Computed values

r²SCAN+D3(BJ) run on Sb4O2S2TeSe (Cm), -1% uniaxial strain along [010] finished: softest optical mode frequency at q = 0 (negative if unstable) = 30.12 cm⁻¹
HSE06 run on La4Ga4O4Se3S5 (Pm) finished: bulk modulus B = 79 GPa
mBEEF run on Ba4O3 (P-43m), +3.6% biaxial strain in the (111) plane finished: energy difference ΔE with respect to the unstrained lattice = 11.75 meV/atom, average in-plane stress (σxx + σyy)/2 (tensile > 0) = 1.707 GPa
HSE06 run on Ni2AuSn (Cmcm) finished: calculated band gap = 0.00 eV
PBEsol run on V5Mo3 (Cmmm) (remark: without LO-TO splitting) finished: ω_max(Γ) = 316 cm⁻¹
r²SCAN run on Sc3PdNi2 (P4/mmm) finished: ρ(300 K) = 10.6 micro-ohm cm
PET-MAD-S 1.6 (machine-learned potential) run on Mg2LaAgF8 (I4/mmm) finished: E_f = -3.45 eV/atom
SevenNet-l3i5 (machine-learned potential) run on CdZn2STe2 (Imm2) finished: volume = 28.3 Å^3/atom
PBEsol run on RhNiAg4 (Pmmm), on the lattice of RhPdAg4 finished: average distance from each atom to its closest neighbor = 2.742 angstrom, ⟨d⟩ from the Ni site to its 12 NNs = 2.786 angstrom
AM05 run on Cs2PdBr3Cl (Amm2) finished: calculated band gap = 1.46 eV
r²SCAN+rVV10 run on Pb4SnTe5 (R-3m), -2% biaxial strain in the (0001) plane finished: calculated Eg (direct) = 0.666 eV; vs experiment: Pb0.8Sn0.2Te (alloy, Fm-3m): band gap 0.21 eV (300 K, p-type, electrolyte contact, near-surface region, capacitance-voltage extrapolation)
PBEsol+DMFT run on Mn6Bi3SeS2 (C2/m) finished: maximum PM-phase persistent d-shell moment = 4.058 Bohr magnetons, largest instantaneous d-electron local moment = 4.131 Bohr magnetons
r²SCAN run on Al5As3Se3 (Pmm2) finished: E_f = -0.80 eV/atom
rMS-RPBEl run on Mg2AuGa3 (Pmm2) (remark: doubtful) finished: electronic density of states near the Fermi level (within about 0.2 eV) = 0.310 states/eV per atom
HSE06 run on Li5PSe (P4/mmm) finished: calculated band gap = 1.95 eV
HSE06 run on In3Ga2P3Sb2 (R3m) finished: calculated band gap = 0.00 eV
GW (G0W0 from HSE06) run on GaSb (P4_2/mnm) finished: calculated Eg (direct) = 1.057 eV; vs experiment: GaSb (sphalerite, F-43m): band gap 0.7 eV
PBEsol run on In2Ga3N3Sb2 (R3m) finished: E_f = -0.07 eV/atom
PBEsol run on NiCuAl (Cmcm), +1.2% biaxial strain in the (010) plane finished: calculated band gap = 0.00 eV
r²SCAN run on Cs5CuSb2 (R-3m) finished: calculated band gap = 1.32 eV
MACE-MPA-0 (machine-learned potential) run on Zr2CuGe (P4/mmm), on the lattice of Ti2CuGe finished: softest optical mode frequency at q = 0 (negative if unstable) = 127.1 cm⁻¹
r²SCAN+D3(BJ) run on ordered NbS0.75Se1.25 (P3m1), +2.4% uniaxial strain along [1-100] (remark: without LO-TO splitting) finished: ω_max(Γ) = 364 cm⁻¹
r²SCAN+rVV10 run on WOBr2I2 (C2/m) finished: softest optical mode frequency at q = 0 (negative if unstable) = -35.67 cm⁻¹
MS-B86bl run on ZnGa2STeSe2 (P1) finished: electron effective mass m* = 0.17 m_0
r²SCAN run on Ca2Pb3O8 (C2/m), at 15 GPa (remark: without LO-TO splitting) finished: ω_max(Γ) = 629 cm⁻¹
GW (G0W0 from r²SCAN) run on Ca2NH (P-3m1) finished: calculated Eg (direct) = 2.761 eV
PBEsol run on Heusler HfCo2Sn (Fm-3m) finished: electronic density of states near the Fermi level (within about 0.2 eV) = 0.468 states/eV per atom, ⟨vF⟩ = 2.759 10⁵ m/s, spin polarization near the Fermi level = -5.83 %, maximum site-projected spin moment = 1.017 Bohr magnetons
vdW-DF-cx run on SrCuIn (C2/m) (remark: doubtful: it relaxed to a cell whose proportions differ from the given one's by over 8%) finished: calculated band gap = 0.00 eV
r²SCAN run on ordered Mo1.5W0.5O3 (R3) finished: E_f = -1.83 eV/atom
HSE06 run on CdZn3S2Se2 (R3m) finished: softest optical mode frequency at q = 0 (negative if unstable) = 37.66 cm⁻¹
HSE06 run on Fr2CuAgTiS4 (C222), +1% uniaxial strain along [010] finished: calculated band gap = 2.50 eV
HSE06 run on Mg3HgS2SeTe (Cm) finished: E_f = -1.06 eV/atom